First-principles data

When the reaction SiH3* + H* → SiH2* + H2(g) (elimination from an adsorbed fragment; the group's H leaves with the other site's H) at neighbouring atoms of two dimers in one row (Ge-SiH3 and Ge-H) on otherwise hydrogen-covered germanium (001)-(2×1) surface (surface cell area 2.56 nm²) is calculated with rev-vdW-DF2//r²SCAN+rVV10 (remark: not checked against measurements), the E_rxn to fully separated products is 0.86 eV and the surface reaction energy excluding product desorption is 0.80 eV.
When SiCl3N(CH3)2/Ti5Si3(0001) with mixed Si/Ti termination is calculated with optB88-vdW//rev-vdW-DF2 (remark: the same calculation in rev-vdW-DF2 missed its lab check; the program warned about an electronic state; some starts fell apart, so it may be short-lived), the E_ad (negative = bound) is -1.16 eV and the formation energy referenced to gas-phase CH4, NH3, SiH4, HCl and H2 is -2.37 eV.